Calculated properties

The complex formed by substitutional Mg on the B site and substitutional O on the N site in h-BN (at the measured lattice, charge 0, atom: B with 1 O at 1.41 Å and 2 N at 1.43 to 1.44 Å, 1.4 Å from the defect) was studied in HSE06 ΔSCF on r2SCAN geometries (remark: such values missed their lab check, which had only other elements), where its change in boron 1s binding energy from its perfect-crystal value equals 1.08 eV.